Simulation summary

Crystal, Space group, Theory, E_form [eV per atom]
Be3ScN3, P63/mmc, r2SCANh, -1.42
ReTeS, "F-43m, #216", r2SCAN+rVV10, -0.45